We ran DFT-r2SCAN on SrPdCu2Ga (space group Imm2) and found that its compression modulus is 79 GPa. When Pt$_{5}$MgTe (space group P4/mmm) is calculated with DFT-r2SCAN, the electronic density of states at the Fermi level N(E$_{F}$) is 0.18 per eV per atom.